Formula	Space group	Theory	V/N [Å^3/atom]
tetragonal SrAgHg2F8	I-4m2	r²SCAN	14.4